stannite Cu<sub>2</sub>HgSiTe<sub>4</sub>, (100)-oriented surface, 12.2 Å slab; DFT-LDA (remark: doubtful: the gap is so narrow that the bands may be crossed or inverted); theoretical smallest direct gap: 0.259 eV
Be<sub>2</sub>SnGeP<sub>4</sub> in I-4, (100)-oriented surface, 10.5 Å slab; HSE06 hybrid DFT (remark: doubtful: the cells may differ in a second way, such as a distortion that only some of them made, so their differences needn't come from the stated change); theoretical smallest direct gap: 1.505 eV